Calculated properties

Task: estimate the r²SCAN on r²SCAN+rVV10 geometries result for an O atom (in C5CrO5; bonded to C; 5.4 Å above the adsorbate-free surface's top heavy atom) of the adsorbed product of the step Cr(CO)6 → Cr(CO)5* + CO on hydroxylated α-Al2O3(0001), with 15.3 bridging OH per nm² (coverage 0.73 per nm²) (remark: the product may have lower forms).
Answer: Bader charge of O (ground state) -1.16 e, Bader charge of O (with the core hole, counting its charge) -0.67 e and adsorbate's gain of Bader electrons with the core hole (which overstates the charge transfer) 0.15